{"compound": "RaMgSbH", "space_group": "P3m1", "method": "r2SCAN", "average electron effective mass [mₑ]": 0.29}
{"compound": "PtAs", "space_group": "P-3m1, No. 164", "system": "Ni_Pt, 1 of 18 replaced", "method": "r2SCAN", "substitutional energy [eV]": 0.74}
{"compound": "titanite-type CaGe₂O₅", "space_group": "C2/c, No. 15", "system": "B_Ge (4-fold site), 1 of 8 replaced", "method": "r2SCAN", "total spin moment per cell [μB]": 1, "maximum spin magnetic moment on a single atom [μB]": 0.382}
{"compound": "Mg₂HgSe₃", "space_group": "Cc, No. 9", "system": "Cd_Hg, 1 of 6 replaced", "method": "r2SCAN", "substitutional energy [eV]": -1.06}
{"compound": "Hf₂TaCo₄Ge₂Si₂", "space_group": "Imm2, No. 44", "method": "PET-OMat-S (machine-learned potential)", "VRH shear modulus G [GPa]": 105.6, "VRH-averaged elastic modulus E [GPa]": 265.5, "maximum zone-centre phonon frequency ω_max of the modelled cell [cm^-1]": 426.6, "mixing energy relative to Ta₃Co₄Ge₂Si₂ and Hf₃Co₄Ge₂Si₂ in the Immm structure [meV/atom]": -15.45, "ν_VRH": 0.257, "longitudinal wave speed c_L in a polycrystal [km/s]": 5.543}
{"compound": "Pd₂Ag₇", "space_group": "P-62m, No. 189", "system": "v_Pd×, silver-rich, 27 atoms/cell", "method": "r2SCAN", "remark": "doubtful: a reported test of magnetic order or of stability may not show what is said of it", "E_f [eV]": 0.70}
{"compound": "NiSn3", "space_group": "P63/m", "system": "(0001) surface, 7.9 Å film", "method": "r2SCAN", "work function φ [eV]": 4.18}
{"compound": "Li₄SrBi₂ (10-10)", "space_group": "R-3m, No. 166", "system": "6.9 Å thick film", "method": "PET-MAD-S 1.6 (machine-learned potential)", "γ_surf [J m-2]": 0.77}
{"compound": "BaSnZnSb₂", "space_group": "Cmc2₁, No. 36", "method": "MACE-MPA-0 (machine-learned potential)", "formation enthalpy [eV per atom]": -0.44}
{"compound": "BaZn2Al", "space_group": "R3m", "method": "r2SCAN", "length of lattice vector a [Å]": 4.362, "lattice parameter c [Å]": 18.38, "density [g/cm^3]": 4.852, "mean nearest-neighbour (NN) spacing [Å]": 2.808, "shortest interatomic distance [Å]": 2.540}
{"compound": "HfTa₂NbC₄", "space_group": "Pmm2, No. 25", "system": "v_Hf×, 32-atom supercell, elemental reference states", "method": "HSE06", "remark": "doubtful: it includes the strain energy of another functional's geometry", "E_f [eV]": 6.14}
{"compound": "FrNaLiP", "space_group": "Pmn2₁, No. 31", "method": "HSE06", "formation enthalpy [eV per atom]": -0.37}